Compound, Symmetry, System, Theory, Lattice thermal conductivity in HSE06 at 300 K in the best direction [W/(m K)], Mean lattice thermal conductivity with one isotope of each element at 300 K by the Boltzmann equation in HSE06 [W/(m K)], Share of the heat-carrying phonons' scattering that is by four-phonon collisions at 300 K by the Boltzmann equation in HSE06 [%], Free path beyond which half of the heat is carried at 300 K by the Boltzmann equation in HSE06 [nm], Lattice thermal conductivity along a at 300 K by the Boltzmann equation in HSE06 [W/(m K)], Lattice thermal conductivity along b at 300 K by the Boltzmann equation in HSE06 [W/(m K)]
BaLa3SbSi3O13, "P2_1, #4", temperature: 300, hybrid DFT (HSE06), 0.85, 0.82, 19.3, 10.5, 0.85, 0.81
BaLa4Si3O13, "P-3, #147", temperature: 300, hybrid DFT (HSE06), 1.55, 1.40, 15.6, 14.5, 1.32, 1.32
TlGaSi2O6, "P1, #1", temperature: 300, hybrid DFT (HSE06), 1.63, 1.20, 34.8, 1.7, 0.84, 1.63
HgNb2O6, "Pbcn, #60", temperature: 300, hybrid DFT (HSE06), 2.74, 1.92, 9.7, 5.8, 1.50, 1.49
TlSr2LaHf2Zr2O12, "P1, #1", temperature: 300, hybrid DFT (HSE06), 2.24, 2.11, 9.2, 31.9, 2.08, 2.03
SrPbHf2O6, "Pmn2_1, #31", temperature: 300, hybrid DFT (HSE06), 1.72, 1.59, 20.9, 2.1, 1.42, 1.61
SrBiScHfO6, "Pc, #7", temperature: 300, hybrid DFT (HSE06), 2.06, 1.81, 14.1, 39.0, 1.99, 1.62
Ba4Ga5AlO12Te, "I-4, #82", temperature: 300, hybrid DFT (HSE06), 1.73, 1.73, 13.0, 59.6, 1.73, 1.73
La3Ga5HfO14, "P321, #150", temperature: 300, hybrid DFT (HSE06), 1.20, 1.03, 20.1, 1.0, 0.94, 0.94